## cubic TiIrGe (titanium iridium germanide) [F-43m, cubic]
PBEsol results
density of states within about 0.2 eV of the Fermi level: 1.509 states/eV per atom
mean Fermi velocity: 2.223 10⁵ m/s
shear modulus (Hill average): 43.16 GPa
Young's modulus (Hill average): 119.7 GPa
elastic constant C11: 226.7 GPa
elastic constant C12: 151.3 GPa

## MAX-phase InZr2N, (0001) biaxial strain, ε_∥ = +1.5%, ε_⊥ = 0
HSE06 results
density of states within about 0.2 eV of the Fermi level: 0.346 states/eV per atom
energy relative to the unstrained cell: 7.623 meV/atom
mean in-plane stress, positive in tension: 4.711 GPa

## trigonal Hf2S (hafnium sulfide) [P-3m1, trigonal]
PBEsol results
density of states within about 0.2 eV of the Fermi level: 0.275 states/eV per atom
mean Fermi velocity: 4.938 10⁵ m/s
shear modulus (Hill average): 64.04 GPa
Young's modulus (Hill average): 167.8 GPa
elastic constant C11: 222.0 GPa
elastic constant C12: 94.18 GPa

## hexagonal SrMg3Ag2 intermetallic [P6/mmm, hexagonal]
TPSS results
density of states within about 0.2 eV of the Fermi level: 0.530 states/eV per atom

## monoclinic WLi2OF5 [Cm, monoclinic]
AM05 results
density of states within about 0.2 eV of the Fermi level: 0.583 states/eV per atom

## CoB [Pnma], +3% shear strain between [001] and [010]
r2SCAN results
density of states within about 0.2 eV of the Fermi level: 0.198 states/eV per atom
energy relative to the unstrained cell: 4.837 meV/atom
shear stress: 6.801 GPa

## MoW7 [P4/mmm]
SCAN+rVV10 results
remark: doubtful
density of states within about 0.2 eV of the Fermi level: 0.468 states/eV per atom

## tetragonal ZnRh2Pt intermetallic [I4/mmm, tetragonal]
r2SCAN results
remark: doubtful: the average over energy may be far from the value at the Fermi level itself, and can even change the other way
density of states within about 0.2 eV of the Fermi level: 0.986 states/eV per atom

## tetragonal Lu2PdAg intermetallic [P4/mmm, tetragonal], ε_[110] = +1%, uniaxial
PBEsol results
remark: doubtful
density of states within about 0.2 eV of the Fermi level: 0.562 states/eV per atom
mean Fermi velocity: 6.620 10⁵ m/s

## tetragonal Hf3TiN4 (hafnium titanium nitride) [P4/mmm, tetragonal]
HSE06 results
density of states within about 0.2 eV of the Fermi level: 0.319 states/eV per atom

## cubic VRe intermetallic [Pm-3m, cubic]
rSCAN results
density of states within about 0.2 eV of the Fermi level: 0.455 states/eV per atom
mean Fermi velocity: 5.244 10⁵ m/s

## tetragonal Ta2SiP [P4mm, tetragonal], keeping the W2SiP lattice
HSE06 results
density of states within about 0.2 eV of the Fermi level: 0.343 states/eV per atom
mean Fermi velocity: 5.416 10⁵ m/s

## cubic IrRhZnGa intermetallic [F-43m, cubic], (110)-plane biaxial strain: -1.5%
HSE06 results
density of states within about 0.2 eV of the Fermi level: 0.188 states/eV per atom
mean Fermi velocity: 11.79 10⁵ m/s
energy relative to the unstrained cell: 8.332 meV/atom
mean in-plane stress, positive in tension: -6.842 GPa

## tetragonal MoRh intermetallic [P4/mmm, tetragonal]
r2SCAN results
density of states within about 0.2 eV of the Fermi level: 0.506 states/eV per atom
mean Fermi velocity: 7.372 10⁵ m/s
Drude plasma energy (mean over directions): 7.484 eV
Drude plasma energy (in the basal plane): 7.667 eV
Drude plasma energy (along c): 7.104 eV
resistivity times mean free path, ρλ (mean over directions): 7.281 10⁻¹⁶ Ω m²

## tetragonal Sc2ZrIn intermetallic [P4/mmm, tetragonal], (001)-plane biaxial strain: +2%
r2SCAN results
density of states within about 0.2 eV of the Fermi level: 0.876 states/eV per atom
mean Fermi velocity: 3.405 10⁵ m/s
energy relative to the unstrained cell: 3.611 meV/atom
mean in-plane stress, positive in tension: 1.240 GPa

## tetragonal TaNb2Pd3 intermetallic [P4/mmm, tetragonal]
HISS results
density of states within about 0.2 eV of the Fermi level: 0.624 states/eV per atom

## Sb4Te3 [R-3m], at 1.5 GPa
r2SCAN+D4 results
density of states within about 0.2 eV of the Fermi level: 0.083 states/eV per atom

## tetragonal TiZn2Si (titanium zinc silicide) [P4/mmm, tetragonal], (001)-plane biaxial strain: -1%
LDA results
density of states within about 0.2 eV of the Fermi level: 0.298 states/eV per atom
mean Fermi velocity: 6.259 10⁵ m/s
energy relative to the unstrained cell: 2.524 meV/atom
mean in-plane stress, positive in tension: -3.081 GPa

## orthorhombic Pd3Sn intermetallic [Pmmn, orthorhombic]
r2SCAN results
density of states within about 0.2 eV of the Fermi level: 0.364 states/eV per atom

## Zr2NbCo2 [Immm], +1.2% biaxial strain in the (001) plane
rVV10 results
density of states within about 0.2 eV of the Fermi level: 0.911 states/eV per atom

## tetragonal TiAu2 intermetallic [P4/nmm, tetragonal]
LDA (VWN) results
density of states within about 0.2 eV of the Fermi level: 0.463 states/eV per atom

## Ti2CuNi3Al2 [P-4m2]
HSE06 results
density of states within about 0.2 eV of the Fermi level: 0.472 states/eV per atom

## monoclinic SiSbTe3 [P2_1/m, monoclinic]
r2SCAN+rVV10 results
remark: doubtful
density of states within about 0.2 eV of the Fermi level: 0.438 states/eV per atom

## 1T-NbTe2 [P-3m1, trigonal], P = 0.5 GPa
rVV10 results
density of states within about 0.2 eV of the Fermi level: 0.717 states/eV per atom
mean Fermi velocity: 4.116 10⁵ m/s

## cubic PdAl intermetallic [Pm-3m, cubic], keeping the PdCu lattice
WC results
density of states within about 0.2 eV of the Fermi level: 0.294 states/eV per atom
mean Fermi velocity: 10.29 10⁵ m/s

## orthorhombic VAl intermetallic [Pmma, orthorhombic]
PBEsol results
density of states within about 0.2 eV of the Fermi level: 0.876 states/eV per atom
mean Fermi velocity: 2.471 10⁵ m/s
energy relative to the Cmmm structure: 18.07 meV/atom

## tetragonal Nb3Ru4Cu intermetallic [I4/mmm, tetragonal]
r2SCAN+SOC results
density of states within about 0.2 eV of the Fermi level: 0.307 states/eV per atom

## delta-Ni2Al3 [P-3m1, trigonal], ε_[11-20] = -1%, uniaxial
HSE06 results
density of states within about 0.2 eV of the Fermi level: 0.205 states/eV per atom
energy relative to the unstrained cell: 0.920 meV/atom
uniaxial stress, positive in tension: -2.200 GPa

## orthorhombic W2Cr3Fe intermetallic [Amm2, orthorhombic], keeping the W2Cr3Mo lattice
LDA results
density of states within about 0.2 eV of the Fermi level: 1.128 states/eV per atom
spin polarisation near the Fermi level: 35.48 %
largest spin moment on one atom: 1.641 μB

## Heusler Co2MnGa [Fm-3m], +1.6% uniaxial strain along [110], other dimensions held
LDA results
density of states within about 0.2 eV of the Fermi level: 0.610 states/eV per atom
mean Fermi velocity: 1.821 10⁵ m/s
spin polarisation near the Fermi level: 74.07 %
largest spin moment on one atom: 2.610 μB
experimental value: unstrained Co2MnGa (L21, Fm-3m): ordered moment 3 μB (for Mn)

## LuScSi [I4/mmm]
HSE06 results
density of states within about 0.2 eV of the Fermi level: 0.693 states/eV per atom

## tetragonal PtAu3 intermetallic [P4/mmm, tetragonal]
r2SCAN results
density of states within about 0.2 eV of the Fermi level: 0.386 states/eV per atom
mean Fermi velocity: 8.128 10⁵ m/s
shear modulus (Hill average): 25.10 GPa
Young's modulus (Hill average): 71.93 GPa
elastic constant C11: 204.4 GPa
elastic constant C12: 156.8 GPa